cubic SrTiO3 (Pm-3m) doped with Ge on 12.5% of the Ti sites (2.1×10²¹ cm⁻³), neutral dopants arranged periodically, fixed undoped r2SCAN cell, without spin-orbit interaction by r2SCAN (remark: not checked against measurements) → energy shift of the top of the valence band on doping, with the cores of the host atoms lined up 0.026 eV, valence-band-edge spectral weight after doping 100 %, projection of the VBM state onto Ge 0.0 %, CBM energy of the doped crystal relative to the pristine CBM, after alignment at the host cores 0.059 eV, fraction of spectral weight preserved at the conduction band edge 67 %, Ge-projected weight of the conduction-band edge 0.0 %
Pb-doped InGaZnO4 (R3m, 6.25% of Zn sites, 7.7×10²⁰ cm⁻³), Ga/Zn layer-ordered crystal, periodic neutral dopants on C_s sites, pristine r2SCAN cell, no SOC by r2SCAN (remark: not checked against measurements) → energy shift of the top of the valence band on doping, with the cores of the host atoms lined up -0.041 eV, valence-band-edge spectral weight after doping 92 %, projection of the VBM state onto Pb 0.2 %